compound & space group & system & method & result \\
\hline
YSn & Cmcm & - & DFT (r2SCAN) & Bader volume averaged over Y sites 18.7 Å³; Bader volume averaged over Sn sites 36.6 Å³ \\
Li3FeO4 & P2/c & - & r2SCAN+U & energy offset ΔE to the next same-spin valence band 0.08 eV \\
Sc$_{6}$In$_{5}$Al & Cmmm & - & DFT (r2SCAN) & ρλ product along the least favorable axis 18.6 ×10⁻¹⁶ Ω m² \\
C$_{2}$PN$_{3}$Cl$_{4}$ & Cmcm & - & r2SCAN+rVV10 & elastic tensor component C$_{11}$ 20.1 GPa; elastic tensor component C$_{12}$ 13.7 GPa; elastic tensor component C$_{13}$ 0.4 GPa; elastic tensor component C$_{22}$ 29.3 GPa; elastic tensor component C$_{23}$ 1.8 GPa; elastic tensor component C$_{33}$ 34.7 GPa \\
Y4CON2 & I4/mmm & - & DFT (r2SCAN) & Y 4d projected DOS at the Fermi level (states/eV per Y atom) 0.030; C 2p projected DOS at the Fermi level (states/eV per C atom) 0.051; O 2p projected DOS at the Fermi level (states/eV per O atom) 0.002; N 2p projected DOS at the Fermi level (states/eV per N atom) 0.004 \\
MoBr$_{2}$Cl$_{2}$ & C2/m & - & r2SCAN+U+rVV10 & formation enthalpy -0.82 eV per atom \\
dimethylammonium copper trichloride & P-1 & - & r2SCAN+rVV10 & m$_{e}$* at 2° from a 2.9 mₑ; electron effective mass m* along a direction tilted 8° from the reciprocal axis b* 21 mₑ \\
Mg2NiRuSb2 & Ibam & - & DFT (r2SCAN) & DOS at E$_{F}$ with SOC 0.45 per eV per atom \\
La$_{3}$Pt$_{8}$Sb & R3m & - & DFT (r2SCAN) & reflectivity (450 nm) 53 %; reflectivity (550 nm) 53 %; reflectivity (633 nm) 52 %; reflectivity (650 nm) 52 % \\
MoPt9Zn2 & P4/mmm & - & DFT (r2SCAN) & local magnetic moment on Mo 0.39 μB \\
CaZn$_{2}$Cl$_{6}$ & C2/m & - & r2SCAN+rVV10 shifted to the HSE06 gap & direct absorption onset at α = 1 μm⁻¹ 5.72 eV; calculated absorption onset energy minus bandgap 0.14 eV; direct absorption onset at α = 10 μm⁻¹ 6.34 eV; direct optical absorption coefficient α at λ = 589 nm 0.00 per μm; ideal solar cell efficiency for a 0.5 μm thick absorber with direct absorption only 0.0 % \\
LaFe$_{3}$Si$_{2}$ & P6$_{3}$/mmc & - & DFT (r2SCAN) & volume-specific absorption cross-section σ$_{abs}$/V of a small sphere in H₂O (400–700 nm) 19 μm²/μm³; volume-specific absorption cross-section σ$_{abs}$/V of a small sphere in H₂O (700–1350 nm) 6.2 μm²/μm³ \\
Y2Co(SO4)2(TeO3)2 & P-1 & - & r2SCAN+U & pressure coefficient of the band gap dE_g/dP -9.8 meV/GPa; calculated derivative of the band gap with respect to ln V 0.28 eV; calculated logarithmic volume derivative of the minimum direct bandgap 0.67 eV; volume scaling exponent of the magnetic moment -0.02; bulk modulus B 28.5 GPa \\
MoFeAs$_{2}$ & Pmc2$_{1}$ & - & DFT (r2SCAN) & Mo 4d projected DOS at the Fermi level (states/eV per Mo atom) 0.94; Fe 3d projected DOS at the Fermi level (states/eV per Fe atom) 0.76; As 4s projected DOS at the Fermi level (states/eV per As atom) 0.022; As 4p projected DOS at the Fermi level (states/eV per As atom) 0.12 \\
Sc$_{3}$Mg$_{2}$Co & Cmmm & - & DFT (r2SCAN) & formation enthalpy -0.02 eV per atom \\
C$_{15}$H$_{13}$Br$_{4}$NO$_{4}$ & P-1 & - & r2SCAN+rVV10 & electron effective mass 25.00 mₑ \\
TiCr$_{3}$Ni$_{12}$ & P4/mmm & - & DFT (r2SCAN) & V/N 11.1 Å3/atom \\
TaFeRuIr & Pmmm & - & DFT (r2SCAN) & unscreened Drude plasma energy 4.38 eV; minimum unscreened plasma energy over polarizations 4.07 eV; lowest plasmon frequency 14.83 eV; absorptance averaged over the solar spectrum in the opaque limit 41 %; VLT (10 nm film) 14 %; bandwidth of hyperbolic dispersion 0.00 eV \\
GaAlO$_{3}$ & Pna2$_{1}$ & - & DFT (r2SCAN) & per-atom electron population of the occupied Ga(4s) states 0.5; occupied Ga 4s band centre relative to the VBM -6.02 eV; per-atom electron population of the occupied Ga(4p) states 0.7; occupied Ga 4p band centre relative to the VBM -3.88 eV; per-atom electron population of the occupied Al(3p) states 0.7; occupied Al 3p band centre relative to the VBM -3.60 eV \\
BaAg2MnS4 & I222 & - & DFT (r2SCAN) & magnetic moment per atom 0.40 μB per atom \\
KLiCeBr$_{6}$ & P-31c & - & r2SCAN+rVV10 & Bader volume averaged over K sites 21.9 Å³; Bader volume averaged over Li sites 3.9 Å³; Bader volume averaged over Ce sites 18.8 Å³; Bader volume averaged over Br sites 42.1 Å³ \\
Ru2Sn13 & P-1 & 119Sn Mössbauer spectrum & DFT (r2SCAN) & mean IS (vs. CaSnO$_{3}$ or SnO$_{2}$) 2.45 mm/s \\
MnCoNiIn & F-43m & - & DFT (r2SCAN) & magnetisation μ$_{0M}$ 1.13 T; spin polarization at the Fermi level 22 % \\
Sr$_{6}$Ga$_{2}$Al & Immm & - & DFT (r2SCAN) & plasma frequency 1.99 eV; root-mean-square Fermi velocity 2.82 ×10⁵ m/s; resistivity–mean free path product (ρλ) 41.8 ×10⁻¹⁶ Ω m²; lowest Drude plasma frequency 1.45 eV; largest principal plasma frequency 2.58 eV; resistivity × MFP along the best axis 33.2 ×10⁻¹⁶ Ω m² \\